DFT results

According to r²SCAN, CaYP7O20 (C2/c) has an electron DOS effective mass of 0.57 m₀, a conduction band effective density of states Nc at room temperature of 1.1e+19 per cm³, an energy separation to the next conduction band of 0.69 eV, a mh* of 25 m₀, a hole DOS effective mass of 11 m₀ and a valence-band effective DOS at room temperature of 9.8e+20 per cm³.

At the r²SCAN level, YAgAuZn (F-43m) shows a zinc 3d occupation number per atom of 10 and a Zn 3d-band center vs. EF (occupied states) of -7.52 eV.